Simulation summary

formula & symmetry & system & method & remark & result \\
\hline
titanium silicide (TiSi$_2$) & Cmcm, no. 63 & interstitial Zn atom & PBEsol on r²SCAN geometries & not checked against measurements & heat of solution of Zn from bulk zinc 3.64 eV \\
zincblende GaP & F-43m, no. 216 & substitutional Nb impurity at the Ga site, charge +1, spin 1/2, about D2d symmetry, nucleus: P with 4 Ga at 2.35 to 2.37 Å, 5.94 Å from the atom with the most spin, mean of 4 alike & PBEsol on HSE06 geometries & - & ∫(ρ↑ − ρ↓) dV over the atom's Voronoi cell -0.002 electrons \\
zircon-type HfSiO$_4$ & - & substitutional La impurity at the Hf site next to an O vacancy, charge -2, spin 1/2, about Cs symmetry, nucleus: O with 1 Si at 1.70 Å and 2 Hf at 2.09 to 2.28 Å, 2.28 Å from the atom with the most spin & HSE06 & - & principal component of A(¹⁷O) with the smallest absolute value 13.0 MHz; intermediate-magnitude principal value of the ¹⁷O hyperfine tensor 14.3 MHz; ¹⁷O HFC principal value A$_{ii}$ (greatest in magnitude) 16.0 MHz; core contribution to the ¹⁷O Fermi contact term -0.43 MHz \\
Ru & P6$_3$/mmc, no. 194 & (0001) cleavage through a layer of substitutional Ni on Ru sites, 3.95 Ni per nm² or 1 per 4 primitive cells of the plane, neutral cell, cut between atomic planes 2.13 Å apart & PBEsol on rescaled r²SCAN geometries & not checked against measurements & change in rigid work of separation per Ni atom relative to the pure crystal -0.64 eV; maximum traction under rigid separation (estimated at the r2SCAN peak-traction opening) 39.8 GPa; relative change in peak traction compared with the pure crystal, estimated at the r2SCAN peak opening -5.4 % \\
CuAl2 & I4/mcm & Mn-N pair (Mn on Cu's site and interstitial N), θ phase structure, 96-site supercell, 3.87 Å apart, sharing 1 host neighbour, N beside 4 Al & r2SCAN & - & shortest nitrogen-aluminum distance 1.89 angstrom \\
one excess Rh atom in organosilicate low-k dielectric (SiCOH) with 1/4 of bridges as CH$_2$ & - & charge +2, Fermi level at mid-gap, mean over cells' lowest sites & DD-PBE0 on r²SCAN geometries & not checked against measurements; the glass is a bond-switching model; this method may prefer other sites & incorporation energy relative to an isolated Rh atom 1.76 eV \\
aqueous conversion of [CrO2(C3H3O4)(OH)] (tetrahedral, singlet, ligand bound by 1 carboxyl O, protonated at carboxyl O) to [CrO3(C3H4O4)] (tetrahedral, singlet, ligand bound by 1 carboxyl O, protonated at carboxyl O ×2) & - & balanced by liquid water; ligand, in any protonation state: malonate & ωB97M-V/SMD//B3LYP-D4 with no outer waters & not checked against measurements & ΔG°(25 °C) 6.8 kJ mol⁻¹ \\
2-atom antimony nucleus on clean WC(0001) (W-terminated) & - & lowest form found, unreacted with the surface & r²SCAN+rVV10 & this method missed its lab check & binding energy per atom relative to isolated adatoms (positive = bound) -0.04 eV; energy cost of splitting off one atom as an isolated adatom -0.08 eV; per-atom atomization energy of the supported cluster, to free atoms and the bare surface 4.60 eV \\
gaseous PdCl2(cod) & - & name: dichloro(1,5-cyclooctadiene)palladium & ωB97X-D3(BJ) & - & net atomic charge of palladium in the Hirshfeld scheme 0.70 e; Hirshfeld (stockholder) charge of each Cl atom -0.41 e; summed Hirshfeld atomic charges of the 1,5-cyclooctadiene ligand 0.10 e \\
Ge(100)-(2×1) with coadsorbed SH and H (one pair per dimer, all SH along one edge of the dimer row) & - & band of the bend of SH bonded to Ge (mixed with the rock of CH3 bonded to Si; one mode per cell) at the reacting site after the step S-H* + SiMe3(NMe2) → S-SiMe3* + HNMe2, 1.3 nm² cell & r²SCAN+rVV10 & the product may have lower forms & harm. freq. 761 1/cm \\
ZrCl$_4$ on (2×2)-reconstructed GaAs(100) terminated in As–S bonded pairs & - & coverage 0.78 per nm², intact & r²SCAN+rVV10 & - & shortest Zr_ads–S_surf bond distance 2.95 angstrom; maximum change in Zr–Cl bond length upon adsorption 0.052 angstrom \\
gas-phase addition MoO$_2$(acac)2 + NH$_3$ → Mo(NH$_2$O)(acac)2(OH) & - & acac: acetylacetonate & PBE0-D3(BJ)//ωB97X-D3(BJ) & not checked against measurements & TS enthalpy relative to isolated reactants (triplet surface, T = 298 K) 267.3 kJ mol⁻¹ \\
Ni-Al compound Ni$_2$Al$_3$ & P-3m1, no. 164 & S$_\text{i}$ migration, at rest S takes a site of Ni and pushes that atom out & r²SCAN+rVV10 on rescaled r²SCAN geometries & not checked against measurements; the lowest interstitial has a host atom off its site, which may take a high barrier to reach; in the undisturbed crystal it would dissolve less, bind to vacancies more strongly and perhaps move faster; reaching this path from the most stable site may cost more & classical (001) in-plane migration barrier (no ZPE) 0.78 eV; activation energy for migration in the (001) plane including r2SCAN zero-point energy 0.76 eV \\
cubic Y2O3 & Ia-3 & Ca on Y's site next to F on O's site, charge +1, spin 1/2, on the Y site with 6 O at a mean 2.28 Å, about C1 symmetry, nucleus: O with 4 Y at 2.26 to 2.34 Å, 2.86 Å from the atom with the most spin & HSE06 & - & principal component of A(¹⁷O) with the smallest absolute value 2.86 MHz; intermediate-magnitude principal value of the ¹⁷O hyperfine tensor 2.93 MHz; ¹⁷O HFC principal value A$_{ii}$ (greatest in magnitude) -26.3 MHz; core contribution to the ¹⁷O Fermi contact term 8.23 MHz \\
fluorinated m-HfO$_2$(-111) (18.3 F/nm²) & - & one impact of a neutral 50 eV Xe atom, incident along the normal, aimed at a point 0.1 Å from the highest Hf atom, on a line that passes 0.54 Å from F 1.8 Å above the top and 0.10 Å from Hf at the top, slab at 0 K & RPBE on r²SCAN geometries & not checked against measurements; a longer run might end differently; one trajectory, not a mean; too near zero to tell its sign & net impact-induced energy change after slab relaxation, counting departed species at rest and taking the unimpacted slab plus free projectile as zero 0.11 eV \\
rocksalt Al$_{0.75}$Sc$_{0.25}$N co-doped with 4.17% Si on the cation sublattice and 4.17% C on the anion sublattice & - & stress-free, one quasi-random Al34Sc12Si2C2N46 cell & PBEsol & not checked against measurements & lattice parameter a 4.175 angstrom \\
amorphous ternary oxide containing indium and gallium in a mole ratio of 1 to 1 & - & O atom (bonded to 1 In and 2 Ga at 1.82 to 2.11 Å) (the lower in coupling of 2 such), defect-free, quenched sample 7 & LAK on r²SCAN geometries & such values missed their lab check; a learned potential made the glass & NQCC C_Q for ¹⁷O 4.71 MHz \\
amorphous ternary oxide containing indium and zinc in a mole ratio of 2 to 1 & - & O atom (bonded to 3 In at 2.11 to 2.24 Å), defect-free, quenched sample 4 & r²SCAN with semicore states & such values missed their lab check; a learned potential made the glass & NQCC C_Q for ¹⁷O -3.82 MHz \\
layered hexagonal (held flat) AlN with C on 2.08% of the anion sites and O on 2.08% of the anion sites & - & stress-free, Al48CN46O cell & r²SCAN+rVV10 & not checked against measurements & relative energy with respect to the wurtzite phase 208.9 meV per formula unit \\
a free-standing (100) film of 6 cation layers cut from polar orthorhombic (Pca21) Hf0.5Zr0.5O2 & - & polar axis c, Hf and Zr in alternate planes, 1×2 cell, bare, doped with 1 Ca for Hf and 1 O vacancy per 51 Å² cell, dopants in the second cation layer at the face with the lower vacuum level before doping & r²SCAN+rVV10 & not checked against measurements; includes a move of the O vacancy to the surface & mean change on doping in the bond vectors of cation layer 1, counted from the face with the higher vacuum level before doping 0.01 angstrom; mean change on doping in the bond vectors of cation layer 2, counted from the face with the higher vacuum level before doping 0.02 angstrom; mean change on doping in the bond vectors of cation layer 3, counted from the face with the higher vacuum level before doping 0.03 angstrom; mean change on doping in the bond vectors of cation layer 4, counted from the face with the higher vacuum level before doping 0.18 angstrom; mean change on doping in the bond vectors of cation layer 5, counted from the face with the higher vacuum level before doping 0.42 angstrom; mean change on doping in the bond vectors of cation layer 6, counted from the face with the higher vacuum level before doping 0.58 angstrom \\
hydroxylated α-Al$_2$O$_3$(0001) surface bearing 15.3 bridging OH per nm² & - & reaction O-H* + O-Zr(OH)3* → (O)2Zr(OH)2* + H2O (condensation; following O-H* + ZrCl4 → O-ZrCl3* + HCl and then O-ZrCl3* + H2O → O-ZrCl2(OH)* + HCl and then O-ZrCl2(OH)* + H2O → O-ZrCl(OH)2* + HCl and then O-ZrCl(OH)2* + H2O → O-Zr(OH)3* + HCl; the grafted Zr is bonded to one O and two OH of the surface), 1.37 nm² cell & r²SCAN+rVV10 & - & theoretical initial band gap E$_g$ of the thin slab with its surface states 5.04 eV; theoretical electronic gap of the thin slab model with its surface states in the TS structure 5.12 eV; theoretical gap between the highest occupied and lowest unoccupied levels of the reacted thin slab (surface states included, any gaseous product removed) 5.01 eV \\
H diffusion along the coincidence interface of Ir(111) with TiN(001) & - & matched at 16:11 surface cells, rotated by 4.3°, TiN strained by 3.6% and 0.3% & RPBE & the same calculation in r2SCAN missed its lab check; an idealized interface & substitutional H energy relative to the most stable H site there 0.73 eV; energy of interstitial H above the most favourable H configuration there 0.00 eV \\
hexagonal La$_2$O$_3$ & P-3m1, no. 164 & substitutional vanadium impurity at the La site, net spin 1 μB at charge +3 and 0 μB at charge +2 & DD-r²SCAN & the host also self-traps holes; such values missed their lab check & vertical photoionisation energy for hole release from charge state +3 2.24 eV \\
interfacial F in the Cu(111)/N-TaN(0001) coincidence interface (N-terminated TaN, WC structure type) & - & most stable interstitial site, one solute atom per 0.66 nm², matched at 4:3 surface cells, rotated by 30°, TaN strained by -0.6% and -0.6% & r2SCAN & not checked against measurements; an idealized interface, with no sites tried inside the TaN & energy change on moving the solute from a substitutional site in bulk Cu to the segregation site 0.74 eV \\